Simulation summary

We ran HSE06 on r2SCAN geometries on silicon on the gallium sublattice at a threading edge dislocation with b = 1/3⟨11-20⟩ in gallium nitride (No. 186) (Burgers vector 1/3⟨11-20⟩, line along [0001], glide plane (1-100), core structure: 8 ring, one defect per 10.4 Å of line) (remark: the same calculation in r2SCAN missed its lab check in Si; the clean core has a lower form, which was corrected for) and found that its Eb to the dislocation (q = +1, Eb > 0 attractive) is 1.08 eV. When Cl on an interstitial site at the Frank sessile partial dislocation of interstitial type in silicon (No. 227) (Burgers vector 1/3⟨111⟩, line along ⟨110⟩, fault plane (111), core structure: 5/7 ring, with every atom fourfold, one defect per 15.4 Å of line) is calculated with r²SCAN (remark: this method missed its lab check), the Eb to the dislocation (q = +1, Eb > 0 attractive) is 2.17 eV. When Ge-site Sb impurity at the 30-degree Shockley partial dislocation in germanium (No. 227) (Burgers vector 1/6⟨112⟩, line along ⟨110⟩, glide plane (111), core structure: glide set, with its core atoms paired along the line, one defect per 16.1 Å of line) is calculated with HSE06 on r2SCAN geometries (remark: the same calculation in r2SCAN missed its lab check in Si; an electronic state is unsure), the Eb to the dislocation (Eb > 0 attractive), EF − E_VBM = 0.11 eV is 0.17 eV and the Eb to the dislocation (Eb > 0 attractive), EF − E_VBM = 0.61 eV is 0.17 eV. When Ga on Ir's site at the 1/2⟨110⟩ edge dislocation in Ir (Fm-3m) (Burgers vector 1/2⟨110⟩, line along ⟨112⟩, glide plane (111), one defect per 9.4 Å of line) is calculated with PBEsol (remark: the same calculation in r2SCAN missed its lab check in other metals), the Eb to the dislocation, positive if attractive is 0.67 eV. We ran r2SCAN on PBEsol geometries on Sc on Mo's site at the 1/2⟨111⟩ edge dislocation in Mo (Im-3m) (Burgers vector 1/2⟨111⟩, line along ⟨112⟩, glide plane (110), one defect per 7.7 Å of line) (remark: this method missed its lab check in other metals) and found that its Eb to the dislocation, positive if attractive is 0.90 eV. When substitutional Cu on the Rh site at the 1/2⟨110⟩ 60° dislocation in rhodium (No. 225) (dislocation with b = 1/2⟨110⟩ lying along ⟨110⟩ in the (111) slip plane, defect–image distance 8.0 Å along the line) is calculated with RPBE on PBEsol geometries (remark: the same calculation in r2SCAN missed its lab check in other metals), the Eb to the dislocation, positive if attractive is 0.31 eV. We ran HSE06 on r2SCAN geometries on As on Ga's site at the Ga core of the 90° Shockley partial in GaAs (F-43m) (Burgers vector 1/6⟨112⟩, line along ⟨110⟩, glide plane (111), core structure: glide set, with the double-period reconstruction, one defect per 16.0 Å of line) (remark: the same calculation in r2SCAN missed its lab check in Si; includes the potential of a charged line, which depends on the cell) and found that its dislocation binding energy with the Fermi level at the middle of the band gap, positive if attractive, defect charge +1 in the bulk and +2 at the dislocation core is 1.70 eV, its Eb to the dislocation (q = +2, Eb > 0 attractive) is 1.88 eV and its Eb to the dislocation (q = +1, Eb > 0 attractive) is 1.52 eV. When Si on Cu's site at the 1/2⟨110⟩ edge dislocation in Cu (Fm-3m) (Burgers vector 1/2⟨110⟩, line along ⟨112⟩, glide plane (111), one defect per 8.7 Å of line) is calculated with PBEsol (remark: the same calculation in r2SCAN missed its lab check), the Eb to the dislocation, positive if attractive is 0.13 eV. When substitutional Si on the In site at the P-core 30° Shockley partial in indium phosphide (No. 216) (Burgers vector 1/6⟨112⟩, line along ⟨110⟩, glide plane (111), core structure: glide set, with its core atoms paired along the line, one defect per 16.7 Å of line) is calculated with r²SCAN (remark: this method missed its lab check in Si; includes the potential of a charged line, which depends on the cell), the Eb to the dislocation (Eb > 0 attractive), EF − E_VBM = 0.49 eV is 0.23 eV and the Eb to the dislocation (Eb > 0 attractive), EF − E_VBM = 0.99 eV is 0.72 eV. We ran r²SCAN on H interstitial at the Si-core 90° basal Shockley partial dislocation in silicon carbide (No. 186) (4H polytype, Burgers vector 1/3⟨1-100⟩, line along ⟨11-20⟩, glide plane (0001), core structure: glide set, with the double-period reconstruction, one defect per 12.3 Å of line) (remark: this method missed its lab check in Si) and found that its Eb to the dislocation (q = +1, Eb > 0 attractive) is 1.49 eV, its Eb to the dislocation (q = 0, Eb > 0 attractive) is 1.50 eV and its Eb to the dislocation (q = -1, Eb > 0 attractive) is 0.74 eV. We ran PBEsol on a vacant W lattice site at the 1/2⟨111⟩ pure edge dislocation in tungsten (No. 229) (dislocation with b = 1/2⟨111⟩ lying along ⟨112⟩ in the (110) slip plane, defect–image distance 7.7 Å along the line) (remark: the same calculation in r2SCAN missed its lab check) and found that its Eb to the dislocation, positive if attractive is 2.30 eV. We ran RPBE on PBEsol geometries on interstitial B at the 1/2⟨110⟩ edge dislocation in Al (Fm-3m) (Burgers vector 1/2⟨110⟩, line along ⟨112⟩, glide plane (111), one defect per 9.8 Å of line) (remark: the same calculation in r2SCAN missed its lab check) and found that its Eb to the dislocation, positive if attractive is 0.48 eV. When Ni substituting for Ru at the basal ⟨a⟩ edge dislocation in ruthenium (No. 194) (Burgers vector b = 1/3⟨11-20⟩, dislocation line ∥ ⟨1-100⟩, glide plane (0001), defect spacing along the line 9.3 Å) is calculated with r2SCAN on PBEsol geometries (remark: this method missed its lab check in other metals), the Eb to the dislocation, positive if attractive is 0.89 eV. We ran HSE06 on r2SCAN geometries on C-site B impurity at the 90-degree Shockley partial dislocation in carbon (No. 227) (Burgers vector 1/6⟨112⟩, line along ⟨110⟩, glide plane (111), core structure: glide set, with the double-period reconstruction, one defect per 10.1 Å of line) (remark: the same calculation in r2SCAN missed its lab check in Si) and found that its Eb to the dislocation (q = -1, Eb > 0 attractive) is 0.92 eV. When Cu on Ta's site at the 1/2⟨111⟩ edge dislocation in Ta (Im-3m) (Burgers vector 1/2⟨111⟩, line along ⟨112⟩, glide plane (110), one defect per 8.0 Å of line) is calculated with r2SCAN on PBEsol geometries (remark: this method missed its lab check), the Eb to the dislocation, positive if attractive is 0.78 eV. When Fe substituting for Co at the basal ⟨a⟩ edge dislocation in cobalt (No. 194) (Burgers vector b = 1/3⟨11-20⟩, dislocation line ∥ ⟨1-100⟩, glide plane (0001), defect spacing along the line 8.7 Å) is calculated with RPBE (remark: the same calculation in r2SCAN missed its lab check in other metals), the Eb to the dislocation, positive if attractive is 0.19 eV.